Computed values

r2SCAN+rVV10 run on unsupported 2-cation-layer Hf0.5Zr0.5O2 (001) slab cleaved from the tetragonal P42/nmc phase, indices based on a 3.6 × 3.6 × 5.2 Å unit cell, alternating Hf/Zr layers, 2 substitution(s) of 2 F for one O per 26 Å² on each side (remark: not checked against measurements; the film left that phase as it relaxed, and what it became depends on the search) finished: change from the bulk in the spacing between cation layers 1 and 2 (counted from the surface, mean of both faces) = 4.3 %
r2SCAN+rVV10 run on substrate-free ZrO2 film with a thickness of 12 cation layers, cut parallel to the (101) plane of the polar Pca21 crystal, polar axis along c, 3 H2O adsorbed on each surface and 1 H⁺ transferred from the positive to the negative surface per 37 Å² cell (remark: not checked against measurements) finished: change from the bulk in the spacing between cation layers 1 and 2 (counted from the polarization's positive face) = -9.6 %, change from the bulk in the spacing between cation layers 2 and 3 (counted from the polarization's positive face) = 4.5 %, change from the bulk in the spacing between cation layers 3 and 4 (counted from the polarization's positive face) = -2.1 %, change from the bulk in the spacing between cation layers 4 and 5 (counted from the polarization's positive face) = 0.3 %, change from the bulk in the spacing between cation layers 5 and 6 (counted from the polarization's positive face) = -0.2 %, change from the bulk in the spacing between cation layers 6 and 7 (counted from the polarization's positive face) = -0.1 %
r2SCAN+rVV10 run on cubic HfO2 (111) slab model (space group P-43m, 5 cation layers, no substrate), with 2 adsorbed H2O per face in a 44 Å² surface unit cell (remark: not checked against measurements; the film left that phase as it relaxed, and what it became depends on the search; sensitive to the arrangement of H) finished: change from the bulk in the spacing between cation layers 1 and 2 (counted from the face with the higher vacuum level) = 2.3 %, change from the bulk in the spacing between cation layers 2 and 3 (counted from the face with the higher vacuum level) = 2.2 %, change from the bulk in the spacing between cation layers 3 and 4 (counted from the face with the higher vacuum level) = 2.5 %, change from the bulk in the spacing between cation layers 4 and 5 (counted from the face with the higher vacuum level) = 3.9 %